First-principles data

[r²SCAN+rVV10] Sb₂TeSe₅ (space group Cmcm), (010) slab, 2 Se termination above 2 Se and 2 Sb: work function φ = 5.23 eV
[DD-RSH-CAM] MgHgO₂ (space group R-3m), La incorporated on the Hg sublattice (LaHg) (remark: further charges may be stable): (2+/+) defect level above the top of the valence band = 0.68 eV, (2+/+) defect level below the bottom of the conduction band = 3.62 eV, (+/0) defect level above the top of the valence band = 3.58 eV, (+/0) defect level below the bottom of the conduction band = 0.73 eV
[r²SCAN+rVV10 with HSE06 band edges] InGa₂Sb₃ (space group Cc), Mg incorporated on the In sublattice (MgIn), defect formation energy minimized over growth conditions: ΔE_f(q = 0) with the Fermi energy at the VBM = 0.59 eV, ΔE_f(q = -1) with the Fermi energy at the VBM = 0.61 eV
[r2SCAN] SrRhIrGa2 (space group I-4m2), (101) surface, ending in Ga over Ir: work function φ = 4.51 eV
[HSE06] monazite-type lanthanum orthovanadate, Cr incorporated on the vanadium sublattice (Cr_V): (+/0) defect level above the top of the valence band = 2.46 eV, (+/0) defect level below the bottom of the conduction band = 2.69 eV, (0/−) defect level above the top of the valence band = 3.09 eV, (0/−) defect level below the bottom of the conduction band = 2.06 eV
[r2SCAN] GeO2 (space group P42/mnm), Pd migration by the interstitial mechanism, rutile, charge +2: migration barrier E_m in the [0 0 1] direction = 0.88 eV, upper bound for the barrier height of long-range 3-D migration = 1.54 eV
[r²SCAN with HSE06 band edges] Na4GeO4 (space group P-1), Yb on Na's site, site 2i at 0.26 0.24 0.01 (remark: further charges may be stable): (2+/+) defect level above the top of the valence band = 2.07 eV, (2+/+) defect level below the bottom of the conduction band = 2.59 eV
[r2SCAN] chromium gallium carbide (space group P6₃/mmc), dilute O incorporated on the C sublattice (OC): enthalpy of dissolution per solute atom at saturation = 1.61 eV, ΔV = 0.9 Å³ per solute atom